Simulation summary

N/F-substituted SrHfO3 in the perovskite structure (1 O-site N and 1 O-site F per 8 f.u.), lowest arrangement found, stress-free, space group P1, pseudocubic axes a ≤ b ≤ c by PBEsol (remark: the same calculation in PBEsol on the r2SCAN+rVV10 structure missed its lab check) -> high-frequency dielectric constant along a 4.42, relative permittivity at optical frequencies for E ∥ b 4.45, high-frequency dielectric constant along c 4.49
a (111) superlattice of rock-salt SrO and BaO, 1 and 1 cation planes in turn, stress-free, space group R-3m, pseudocubic axes a ≤ b ≤ c by PBEsol (remark: the same calculation in PBEsol on the r2SCAN+rVV10 structure missed its lab check) -> high-frequency dielectric constant along a 4.12, relative permittivity at optical frequencies for E ∥ b 4.12, high-frequency dielectric constant along c 4.12
Ruddlesden–Popper (RP) compound Sr2TiO4, (001) film at -3% biaxial strain, space group Cmce, the ideal Ruddlesden-Popper cell's axes a ≤ b by PBEsol on r2SCAN+rVV10 geometries (remark: this method missed its lab check) -> high-frequency dielectric constant along a 5.23, relative permittivity at optical frequencies for E ∥ b 5.23, high-frequency dielectric constant along c 4.76
rutile TiO2 with 4 Si for Ti in 8 formula units, one quasi-random cell, stress-free, space group Cm, the ideal rutile cell's axes a ≤ b by PBEsol (remark: the same calculation in PBEsol on the r2SCAN+rVV10 structure missed its lab check) -> high-frequency dielectric constant along a 5.27, relative permittivity at optical frequencies for E ∥ b 5.27, high-frequency dielectric constant along c 6.18
cell of 16 MgO formula units in the NaCl structure with 4 Be substituting for Mg, one quasi-random cell, (111) film at 0% biaxial strain, space group P1, pseudocubic axes a ≤ b ≤ c by PBEsol (remark: the same calculation in PBEsol on the r2SCAN+rVV10 structure missed its lab check; for one orientation of the dopants) -> high-frequency dielectric constant along a 3.19, relative permittivity at optical frequencies for E ∥ b 3.20, high-frequency dielectric constant along c 3.19
Ruddlesden–Popper (RP) compound Sr2SnO4, stress-free, space group P42/ncm, the ideal Ruddlesden-Popper cell's axes a ≤ b by PBEsol (remark: the same calculation in PBEsol on the r2SCAN+rVV10 structure missed its lab check) -> high-frequency dielectric constant along a 4.00, relative permittivity at optical frequencies for E ∥ b 4.00, high-frequency dielectric constant along c 3.98
rutile TiO2 with 2 Sc for Ti and 1 W for Ti in 8 formula units, lowest arrangement found, stress-free, space group Imm2, the ideal rutile cell's axes a ≤ b by PBEsol (remark: the same calculation in PBEsol on the r2SCAN+rVV10 structure missed its lab check) -> high-frequency dielectric constant along a 6.24, relative permittivity at optical frequencies for E ∥ b 6.24, high-frequency dielectric constant along c 7.23
rutile TiO2, (111) film clamped to the lattice of RhO2, space group C2/m, the ideal rutile cell's axes a ≤ b by PBEsol (remark: the same calculation in PBEsol on the r2SCAN+rVV10 structure missed its lab check; its symmetry isn't settled) -> high-frequency dielectric constant along a 7.21, relative permittivity at optical frequencies for E ∥ b 7.21, high-frequency dielectric constant along c 8.53
rutile TiO2 supercell (16 formula units) containing 1 interstitial H plus 1 N substituting for O, lowest arrangement found, stress-free, space group Cm, the ideal rutile cell's axes a ≤ b by LDA (remark: the same calculation in PBEsol on the r2SCAN+rVV10 structure missed its lab check; the rutile cell can't hold a distortion that may lower it) -> high-frequency dielectric constant along a 7.43, relative permittivity at optical frequencies for E ∥ b 7.50, high-frequency dielectric constant along c 8.83
rutile-phase TiO2 containing 2 Er in place of Ti and 1 vacant O site per 12 formula units, lowest arrangement found, stress-free, space group P1, the ideal rutile cell's axes a ≤ b by LDA (remark: the same calculation in PBEsol on the r2SCAN+rVV10 structure missed its lab check; the rutile cell can't hold a distortion that may lower it) -> high-frequency dielectric constant along a 6.00, relative permittivity at optical frequencies for E ∥ b 6.06, high-frequency dielectric constant along c 6.70
anatase TiO2, (001) film strained 50% of the way to the lattice of CaRuO3, space group I41/amd, the ideal anatase cell's axes a ≤ b by LDA (remark: the same calculation in PBEsol on the r2SCAN+rVV10 structure missed its lab check) -> high-frequency dielectric constant along a 6.91, relative permittivity at optical frequencies for E ∥ b 6.91, high-frequency dielectric constant along c 6.31
perovskite NdGaO3, stress-free, space group Pnma, pseudocubic axes a ≤ b ≤ c by PBEsol (remark: the same calculation in PBEsol on the r2SCAN+rVV10 structure missed its lab check) -> high-frequency dielectric constant along a 4.78, relative permittivity at optical frequencies for E ∥ b 4.91, high-frequency dielectric constant along c 4.91
Ruddlesden-Popper Sr3Ti2O7, (001) film at +3% biaxial strain, space group Cmc21, the ideal Ruddlesden-Popper cell's axes a ≤ b by PBEsol on r2SCAN+rVV10 geometries (remark: this method missed its lab check) -> high-frequency dielectric constant along a 5.12, relative permittivity at optical frequencies for E ∥ b 5.12, high-frequency dielectric constant along c 5.16
rutile TiO2 supercell (16 formula units) containing 1 interstitial H plus 1 Ga substituting for Ti, lowest arrangement found, stress-free, space group P1, the ideal rutile cell's axes a ≤ b by PBEsol (remark: the same calculation in PBEsol on the r2SCAN+rVV10 structure missed its lab check; the rutile cell can't hold a distortion that may lower it) -> high-frequency dielectric constant along a 6.80, relative permittivity at optical frequencies for E ∥ b 6.87, high-frequency dielectric constant along c 8.22
anatase polymorph of TiO2 with 1 Bi and 1 Ta incorporated substitutionally at Ti sites for every 8 formula units, lowest arrangement found, stress-free, space group P1, the ideal anatase cell's axes a ≤ b by LDA (remark: the same calculation in PBEsol on the r2SCAN+rVV10 structure missed its lab check) -> high-frequency dielectric constant along a 6.60, relative permittivity at optical frequencies for E ∥ b 6.55, high-frequency dielectric constant along c 6.09
perovskite-phase BaTiO3 with Sn occupying 5 of the Ti sites in 8 formula units, one quasi-random cell, stress-free, space group Amm2, pseudocubic axes a ≤ b ≤ c by PBEsol on r2SCAN+rVV10 geometries (remark: this method missed its lab check) -> high-frequency dielectric constant along a 5.16, relative permittivity at optical frequencies for E ∥ b 5.04, high-frequency dielectric constant along c 5.04
(Na, F) co-substituted perovskite SrTiO3 (1 Na on Sr sites and 1 F on O sites per 4 formula units), lowest arrangement found, stress-free, space group Cm, pseudocubic axes a ≤ b ≤ c by PBEsol (remark: the same calculation in PBEsol on the r2SCAN+rVV10 structure missed its lab check; its symmetry isn't settled) -> high-frequency dielectric constant along a 5.78, relative permittivity at optical frequencies for E ∥ b 5.40, high-frequency dielectric constant along c 5.73
perovskite-phase SrTiO3 with Ca occupying 1 of the Sr sites in 8 formula units, stress-free, space group P1, pseudocubic axes a ≤ b ≤ c by PBEsol (remark: the same calculation in PBEsol on the r2SCAN+rVV10 structure missed its lab check) -> high-frequency dielectric constant along a 6.11, relative permittivity at optical frequencies for E ∥ b 6.11, high-frequency dielectric constant along c 6.30
rutile TiO2 with 1 Ti replaced by Be and 1 by W in a supercell of 8 formula units, lowest arrangement found, stress-free, space group P1, the ideal rutile cell's axes a ≤ b by LDA (remark: the same calculation in PBEsol on the r2SCAN+rVV10 structure missed its lab check; the rutile cell is partly reconstructed) -> high-frequency dielectric constant along a 6.52, relative permittivity at optical frequencies for E ∥ b 6.59, high-frequency dielectric constant along c 6.95
cell of 16 MgO formula units in the NaCl structure with 5 Be substituting for Mg, one quasi-random cell, stress-free, space group P1, pseudocubic axes a ≤ b ≤ c by LDA (remark: the same calculation in PBEsol on the r2SCAN+rVV10 structure missed its lab check) -> high-frequency dielectric constant along a 3.13, relative permittivity at optical frequencies for E ∥ b 3.12, high-frequency dielectric constant along c 3.13
perovskite modification of SrSnO3, (001) film at 0% biaxial strain, space group Pnma, pseudocubic axes a ≤ b by PBEsol (remark: the same calculation in PBEsol on the r2SCAN+rVV10 structure missed its lab check) -> high-frequency dielectric constant along a 4.49, relative permittivity at optical frequencies for E ∥ b 4.48, high-frequency dielectric constant along c 4.49
rutile-phase TiO2 containing 2 La in place of Ti and 1 vacant O site per 12 formula units, lowest arrangement found, stress-free, space group P1, the ideal rutile cell's axes a ≤ b by PBEsol on r2SCAN+rVV10 geometries (remark: this method missed its lab check; the rutile cell is probably only metastable; the rutile cell is partly reconstructed; the rutile cell can't hold a distortion that may lower it) -> high-frequency dielectric constant along a 5.88, relative permittivity at optical frequencies for E ∥ b 6.17, high-frequency dielectric constant along c 6.43
cell of 16 MgO formula units in the NaCl structure with 1 Be substituting for Mg, (111) film clamped to the lattice of TiN, space group Cm, pseudocubic axes a ≤ b ≤ c by LDA (remark: the same calculation in PBEsol on the r2SCAN+rVV10 structure missed its lab check) -> high-frequency dielectric constant along a 3.14, relative permittivity at optical frequencies for E ∥ b 3.14, high-frequency dielectric constant along c 3.14
perovskite SrHfO3 with 1 Sr substituting for Hf and 1 O vacancy per 8 formula units, lowest arrangement found, stress-free, space group P1, pseudocubic axes a ≤ b ≤ c by PBEsol on r2SCAN+rVV10 geometries (remark: this method missed its lab check) -> high-frequency dielectric constant along a 4.33, relative permittivity at optical frequencies for E ∥ b 4.30, high-frequency dielectric constant along c 4.28
rutile TiO2, (101) film at +3% biaxial strain, space group P1, the ideal rutile cell's axes by PBEsol on r2SCAN+rVV10 geometries (remark: this method missed its lab check) -> high-frequency dielectric constant along a 6.67, relative permittivity at optical frequencies for E ∥ b 6.75, high-frequency dielectric constant along c 8.55
anatase polymorph of TiO2 with 2 Ga and 1 W incorporated substitutionally at Ti sites for every 8 formula units, lowest arrangement found, stress-free, space group Cm, the ideal anatase cell's axes a ≤ b by LDA (remark: the same calculation in PBEsol on the r2SCAN+rVV10 structure missed its lab check) -> high-frequency dielectric constant along a 6.02, relative permittivity at optical frequencies for E ∥ b 5.93, high-frequency dielectric constant along c 5.65
(100)-oriented TiO2/ZrO2 superlattice in the rutile structure, 2 and 2 cation planes in turn, stress-free, space group Pc, the ideal rutile cell's axes by PBEsol (remark: the same calculation in PBEsol on the r2SCAN+rVV10 structure missed its lab check) -> high-frequency dielectric constant along a 5.80, relative permittivity at optical frequencies for E ∥ b 5.88, high-frequency dielectric constant along c 6.15
rutile-phase TiO2 containing 2 Ga in place of Ti and 1 vacant O site per 8 formula units, lowest arrangement found, (110) film clamped to the lattice of IrO2, space group P1, the ideal rutile cell's axes a ≤ b by PBEsol (remark: the same calculation in PBEsol on the r2SCAN+rVV10 structure missed its lab check; for one orientation of the dopants) -> high-frequency dielectric constant along a 5.98, relative permittivity at optical frequencies for E ∥ b 6.23, high-frequency dielectric constant along c 6.92
(100)-oriented TiO2/SiO2 superlattice in the rutile structure, 2 and 1 cation planes in turn, stress-free, space group Pnnm, the ideal rutile cell's axes by PBEsol (remark: the same calculation in PBEsol on the r2SCAN+rVV10 structure missed its lab check) -> high-frequency dielectric constant along a 5.60, relative permittivity at optical frequencies for E ∥ b 5.54, high-frequency dielectric constant along c 7.34
perovskite modification of LaAlO3, (001) film at +3% biaxial strain, space group Imma, pseudocubic axes a ≤ b by PBEsol (remark: the same calculation in PBEsol on the r2SCAN+rVV10 structure missed its lab check) -> high-frequency dielectric constant along a 4.82, relative permittivity at optical frequencies for E ∥ b 4.83, high-frequency dielectric constant along c 4.64
perovskite modification of SrTiO3, (111) film clamped to the lattice of SrNbO3, space group Cc, pseudocubic axes a ≤ b ≤ c by PBEsol (remark: the same calculation in PBEsol on the r2SCAN+rVV10 structure missed its lab check) -> high-frequency dielectric constant along a 5.63, relative permittivity at optical frequencies for E ∥ b 5.77, high-frequency dielectric constant along c 5.78
Ruddlesden–Popper (RP) compound Sr3Sn2O7, stress-free, space group Cmc21, the ideal Ruddlesden-Popper cell's axes a ≤ b by PBEsol on r2SCAN+rVV10 geometries (remark: this method missed its lab check) -> high-frequency dielectric constant along a 4.15, relative permittivity at optical frequencies for E ∥ b 4.15, high-frequency dielectric constant along c 4.14